Simulation summary

| compound | symmetry | case | theory | calculated largest spacing between adjacent energy levels near the Fermi level [eV] | calculated energy gap between occupied and unoccupied states [eV] | experiment |
|---|---|---|---|---|---|---|
| rhombohedral B4C | R-3m | - | DFT-PBEsol | 1.457 | 1.457 | band gap 2.09 eV (optical measurements) |
| AgAl3Li2O6 | #12 | neutral vacancy on the O sublattice (site 3 of 3), 36-atom supercell | HSE06@PBE | 2.265 | 2.265 | - |